- SrPt$_2$GaAl(100) surface (I$\bar{4}$m2, #119), 8.4 Å slab: TM electronic DOS in a window of about ±0.2 eV centered on the Fermi energy 0.467 states/eV per atom